DFT results

LAK on r2SCAN geometries gives the 90 O atoms in gallium zinc oxide (amorphous, 1 Ga per 1 Zn) (defect-free, melt-quenched sample 7) (remark: such values missed their lab check; a learned potential made the glass) a mean absolute ¹⁷O quadrupolar coupling constant C_Q over all sites of 3.82 MHz, a ¹⁷O QCC C_Q (mean magnitude over the 60 oxygen atoms coordinated to 3 metal centers) of 4.45 MHz and a ¹⁷O QCC C_Q (mean magnitude over the 30 oxygen atoms coordinated to 4 metal centers) of 2.56 MHz.
r2SCAN with semicore states predicts that amorphous In2O3 (free of defects) (remark: such values missed their lab check; a learned potential made the glass) has a per-sample mean magnitude of the ¹⁷O nuclear quadrupole coupling constant C_Q, averaged across 7 quenched samples of 3.07 MHz, a mean absolute ¹⁷O quadrupolar coupling constant C_Q (minimum of 7 quenched samples) of 2.91 MHz, an average absolute oxygen-17 quadrupole coupling constant C_Q (largest of 7 quenched samples) of 3.30 MHz and a 1σ variation of the mean ¹⁷O C_Q magnitude across 7 quenched samples of 0.14 MHz.